low-density a-InGaZnO4 (ρ = 5.24 g/cm³), O atom (bonded to 4 In; to 3 In without the defect; 3.48 Å from the defect) at an O vacancy (charge 0; the missing O was bonded to 2 In and 1 Ga; nearest metals In at 1.7 Å, In at 1.8 Å, Ga at 2.2 Å, Ga at 2.9 Å and In at 3.4 Å); r2SCAN (remark: not checked against measurements; a learned potential made the glass; with the core hole its sign may differ); initial-state contribution to the O 1s binding energy shift from the average over O atoms in the defect-free film: -0.65 eV; O 1s binding energy shift in the initial-state approximation, relative to the same atom without the defect: -0.16 eV